| Formula | Symmetry | Theory | L* value | CIE a* | Colour coordinate b* | Chroma (C*ab) |
|---|---|---|---|---|---|---|
| NiPd2Sb2 | Ibam | r2SCAN meta-GGA | 81 | 2 | 1 | 2 |